Computed values

Within a learned potential, quasi-harmonic to first order, on a structure that the potential relaxed and DFT didn't, Zr<sub>5</sub>Si<sub>3</sub>N (P6<sub>3</sub>/mcm) is found to have an axial thermal expansivity (1/c)(dc/dT) at room temperature from an ML potential of 13.5 ×10⁻⁶ K⁻¹.
Within a learned potential, quasi-harmonic to first order, on a structure that the potential relaxed and DFT didn't, InEu<sub>3</sub>O (Pm-3m) is found to have an axial thermal expansivity (1/c)(dc/dT) at room temperature from an ML potential of 16.8 ×10⁻⁶ K⁻¹.